* terminal O with a dangling bond, attached to one Si, near the interface of SiO2 on Si(001) in model 3, 5.3 Å into the amorphous SiO2 from interface 1, total charge 0, reaction: O-H + H′2 → O-H′ + HH′: r²SCAN + transition-state theory with a kT/h prefactor (remark: one path at one site in one model; the same calculation in HSE06 missed its lab check) common logarithm of the forward rate coefficient in s⁻¹, with zero-point correction, at 125 °C -21.1, common logarithm of the forward rate coefficient in s⁻¹, with zero-point correction, at 400 °C -7.0
* regular C-C bond near the SiO2/4H-SiC interface (polar faces, model 4), 1.1 Å into the 4H-SiC from interface 1, the Si face, (0001), of 4H-SiC against SiO2, total charge 0, reaction: C-C + H2S → C-SH + H-C: r²SCAN+rVV10 + transition-state theory with a kT/h prefactor (remark: one path at one site in one model; an end point may not be fully relaxed; more than one step, with one saddle converged; not checked against measurements) common logarithm of the forward rate coefficient in s⁻¹, with zero-point correction, at 125 °C -24.4, common logarithm of the forward rate coefficient in s⁻¹, with zero-point correction, at 400 °C -8.9